DFT results

| Compound | Space group | System | Functional | Remark | Result |
|---|---|---|---|---|---|
| amorphous multicomponent oxide with In, Ga and Zn cations in a mole ratio of 1:4:1 | - | Ga atom (bonded to 4 O at 1.83 to 1.95 Å) (the 3rd highest in coupling of 3 such), no defects, quench #7 | LAK on r²SCAN geometries | such values missed their lab check; a learned potential made the glass; the sign means little, as η is near 1 | quadrupole interaction constant C_Q of the ⁷¹Ga nucleus 16.3 MHz |
| the reaction cyclo[CH2CH2CH2CH2CH]* → cyclo[CH2CH2CH2CHCH]* + H* on Pt(111) | - | - | rev-vdW-DF2 | not checked against measurements | surface reaction energy ΔE, each adsorbate in its own cell -0.44 eV |
| monoclinic HfO2(-111), initially bare, with O replaced by 2 Cl at 5.3 per nm² | - | recoil ejection of HfCl3 from the surface, surface-normal impulse toward the vacuum on all of HfCl3, linked to the slab by 3 Hf–Cl bonds, its Hf located 1.59 Å below the uppermost atom, 1.31 nm² cell at 0 K | r²SCAN molecular dynamics | not checked against measurements | estimated final outward KE of escaped HfCl4 following a recoil of 1.787 eV 0.02 eV; estimated final outward KE of escaped HfCl4 following a recoil of 2.399 eV 0.35 eV; estimated final outward KE of escaped HfCl4 following a recoil of 3.314 eV 0.75 eV; estimated final outward KE of escaped HfCl4 following a recoil of 5.523 eV 2.22 eV; estimated final outward KE of escaped HfCl4 following a recoil of 9.205 eV 4.86 eV |
| Te on Se's site beside a vacancy of Se in the same plane in free-standing monolayer 2H-WSe2 | - | - | HSE06 | such sites, shapes and spins missed their lab check | total spin moment, charge state 0 0.0 μ_B; d_min(Te–W) in charge state 0 2.69 Å; Bader charge of the Te atom in charge state 0 -0.28 e; total spin moment, charge state -1 1 μ_B; d_min(Te–W) in charge state -1 2.70 Å; Bader charge of the Te atom in charge state -1 -0.32 e |
| a-GeSe | - | one N2 molecule, at one cell's bottleneck, in a ring of 8 Ge and 5 Se atoms, centred 2.01 Å from the nearest atom of the undisturbed glass, closest contact N to Se 2.78 Å | r²SCAN+rVV10 | not checked against measurements; a learned potential made the glass; the barrier is only a lower bound for its path; a lower path may be missing; the top is approximate, as no saddle converged | permeation energy barrier ΔE_perm (top of the easiest pathway through the glass, with the free gas as zero) 1.47 eV; migration energy Em (deepest site to the peak of the lowest-barrier path across the glass) 1.67 eV; permeation-barrier zero-point correction ΔE_ZPE 0.04 eV |
| atomic Si adsorbed on Si-terminated TaSi2(10-12) precovered with 11.8 Si per nm² | - | 1.53 nm² surface supercell | RPBE//rev-vdW-DF2 | the same calculation in rev-vdW-DF2 missed its lab check on clean surfaces; the surface itself rearranges | formation energy with SiH4(g) and H2(g) as reference states 0.04 eV; adsorption energy difference from the bare surface (positive if weaker) 0.19 eV |
| beta-Si3N4 | P63/m | Ge on Si's site, charge -2, Ge relaxed off the site, like an interstitial beside a vacancy | r²SCAN + T-matrix | not checked against measurements; the defect's scattering is probably a little low; a charged defect's resonance can depend on the cell's size; this method makes the pure crystal's conductivity far too high | lowest resonance frequency of phonon scattering from scattering phase shifts, sharp and broad resonances alike 4.1 THz |
| amorphous In-Zn oxide (In:Zn = 2:1) | - | O atom (neighbours In at 2.08 Å (which has 4 O), In at 2.22 Å (6 O), In at 2.25 Å (6 O), In at 2.31 Å (5 O)), defect-free, quenched sample 8 | r2SCAN | not checked against measurements; a learned potential made the glass | initial-state O 1s core-level shift (CLS) from the mean O binding energy in the defect-free film 0.25 eV |
| cluster of 5 Nb atoms on Rh(111) | - | most favorable stacked or standing-up configuration | PBEsol | - | closest Nb···Nb contact within the cluster 2.58 Å; shortest adsorbate–Rh(surface) distance 2.46 Å; net Bader charge of the cluster 2.76 e; Hirshfeld-partitioned net spin moment on the supported cluster 0.0 μ_B; metal–support adhesion energy of the whole cluster, with the free cluster held in its adsorbed shape (positive if bound) 18.59 eV |
| Si (elemental silicon) | - | complex of Co in an interstitial position and a Zn substitutional, lowest-energy structure taken separately for each charge | r2SCAN | the spin is unsure | P_min (q = +1, EF at VBM), lowest principal value of the elastic dipole tensor Pij (P > 0 for expansion) -1.9 eV; intermediate principal double-force moment of the defect (elastic dipole, positive = expansive), charge +1, Fermi level at the top of the valence band -1.9 eV; highest principal component of the elastic dipole tensor, P_max (charge state +1, Fermi level at the valence band maximum, positive for expansion of the host) 9.2 eV |
| normal spinel magnesium aluminium oxide | - | S replacing O, at the chemical-potential limit giving the lowest formation energy, Δμ(S) = 0 eV, Δμ(O) = -2.89 eV (elemental references) | r²SCAN with HSE06 band edges | an unsure finite-size correction; not checked against measurements | formation energy (charge +4, Fermi level at VBM) -2.99 eV; formation energy (charge +3, Fermi level at VBM) -1.69 eV |
| breaking of the Si-N bond by OH⁻(aq) in SiN_x modeled as the cluster Si(OH)3-NHSiH3 | - | 1 additional explicit water molecule(s), etchant 1 mol/L, associative pathway | LC-ωPBE-D3(BJ)/SMD//B3LYP-D4 | this method missed its lab check; with so few waters the separated reactants lie too high, so the etchant seems too reactive | G(reactant complex) − G(separated reactants) at 25 °C -20.5 kJ mol⁻¹; ΔG at 25 °C from the separated reactants to the first transition state (Si–O bond formation with hydrogen transfer) 31.8 kJ mol⁻¹; ΔG for forming the first intermediate, an adduct, from the separate reactants at 25 °C -9.6 kJ mol⁻¹; ΔG of TS2 vs. separated reactants (H transfer, 25 °C) 27.8 kJ mol⁻¹; Gibbs free energy of the second intermediate (adduct) relative to the separated reactants at 25 °C 26.4 kJ mol⁻¹; ΔGPC relative to isolated reactants (T = 25 °C) -45.0 kJ mol⁻¹ |
| cubic diamond (carbon) | - | complex of a Sn substitutional and an O substitutional, defect charge +1, Cs point symmetry | RPBE at r²SCAN's lattice | - | ⟨d(O–C)⟩ over 2 C neighbors of the defect O 1.460 Å |
| amorphous SiO2 with 2.1 OSiMe3 and 2.1 OH per nm² | - | surface C atom (bonded to 3 H, and to C of the adsorbate; 1.2 Å above the adsorbate-free surface's top heavy atom) beside reacted benzaldehyde (turned into C8H9O (with CH3 from the slab, on Si)), coverage 0.69 per nm² | r²SCAN on r²SCAN+rVV10 geometries | one small patch, and a learned potential made the glass; the surface is metastable, as it has a lower form; other products may be lower | ground-state q_Bader(C) 0.01 e; final-state Bader charge of C, including the core-hole charge -1.12 e |
| zinc-blende ZnS | F-43m | Er on Zn's site, with the pure elements as reservoirs | HSE06 | the guest's 4f shell is frozen; not checked against measurements | defect formation energy at mid-gap -1.64 eV; stable charge state q at midgap EF 1 e; formation energy (charge +1, Fermi level at VBM) -3.33 eV |
| m-zirconium oxide | - | Ba replacing Zr, total magnetization (μB): 0 for q = 0, 1 for q = -1 | r2SCAN | one charge is never the lowest (negative U); from an extrapolated curve; such barriers missed their lab check, and real ones can be far lower | classical electron capture barrier at charge 0 from the configuration coordinate diagram 0.00 eV; Marcus-theory energy barrier to electron capture, initial charge 0 0.02 eV |